Calculations on HfZrV2Si2Ge2 (Pmm2) (2 + 2 superlattice) with DFT (LDA) yield a ΔEf of -0.36 eV per atom.
With vdW-DF-cx, we obtain for ScInGaAlO6 (R3) ((1+1) SL) (remark: doubtful: it includes the strain energy of another functional's geometry) a ΔEf of -2.64 eV per atom.
With MACE-MPA-0 (machine-learned potential), we obtain for Cd2MgZnO4 (P-4m2) (2 + 2 superlattice) a ΔEf of -1.63 eV per atom.
Calculations on Ir2Cu3Ni3 (P2/m) ((3+3) SL) with r²SCAN+rVV10 (remark: doubtful: it includes the strain energy of another functional's geometry) yield a ΔEf of 0.10 eV per atom.
With DFT-r2SCAN, we obtain for CeYCu4Si2Ge2 (P4mm) ((1+1) SL) (remark: doubtful: it includes the strain energy of another functional's geometry) a ΔEf of -0.58 eV per atom.
With PET-MAD-S 1.6 (machine-learned potential), we obtain for Zn3S2Se (R3) a ΔEf of -0.96 eV per atom.
With DFT (LDA), we obtain for BaPtAs (P6_3/mmc) a ΔEf of -0.98 eV per atom.
With DFT (LDA), we obtain for CdHgSTe (P3m1) a ΔEf of -0.27 eV per atom.